Simulation summary

crystal  symmetry  functional  remark  ΔE$_{mix}$ vs. C2/m Rb$_2$Li$_2$ThO$_4$ and C2/m Rb$_2$Ag$_2$ThO$_4$ [meV per atom]
monoclinic ThAgLiRb$_2$O$_4$  Cm  MACE-MPA-0 (machine-learned potential)  doubtful: the cell and its end members may not have kept one structure  32.03